Computed values

r²SCAN+rVV10 predicts that BiPtTe in Pmn2_1 has a states at the Fermi level per eV per atom of its element (Bi 6s) of 0.10, a states at the Fermi level per eV per atom of its element (Bi 6p) of 0.31, a states at the Fermi level per eV per atom of its element (Pt 5d) of 0.47, a states at the Fermi level per eV per atom of its element (Te 5s) of 0.053 and a states at the Fermi level per eV per atom of its element (Te 5p) of 0.52.